DFT results

A Si–O defect pair (Si_In–O_i) in cubic In2O3 (in its lowest form at each charge) was studied in DFT-HSE06 (remark: the supercell may bias an open shell's anisotropy; not checked against measurements), where its (+2/+1) charge transition level above the VBM at -1.5% hydrostatic volume change equals 0.623 eV, its (+2/+1) charge transition level above the VBM at +1.5% hydrostatic volume change equals 0.667 eV, its defect level (+2/+1) above E_v with -2% biaxial strain in the (001) plane, in the energetically preferred orientation equals 0.571 eV, its defect level (+2/+1) above E_v with +2% biaxial strain in the (001) plane, in the energetically preferred orientation equals 0.670 eV, its ε(+2/+1) − E_VBM for the lowest-energy orientation under [110] uniaxial stress at -1% strain equals 0.675 eV and its ε(+2/+1) − E_VBM for the lowest-energy orientation under [110] uniaxial stress at +1% strain equals 0.686 eV.
Cu substituting for Ga (Cu_Ga) in wurtzite GaN (P6_3mc) (in its lowest form at each charge) was studied in DFT-HSE06 (remark: a doubtful electronic state; not checked against measurements), where its (0/-1) charge transition level above the VBM at -1.5% hydrostatic volume change equals 1.057 eV, its (0/-1) charge transition level above the VBM at +1.5% hydrostatic volume change equals 1.005 eV, its ε(0/-1) − E_VBM at +2% biaxial (001) strain equals 0.885 eV, its ε(0/-1) − E_VBM for the lowest-energy orientation under [100] uniaxial stress at -1% strain equals 1.026 eV and its ε(0/-1) − E_VBM for the lowest-energy orientation under [100] uniaxial stress at +1% strain equals 1.028 eV.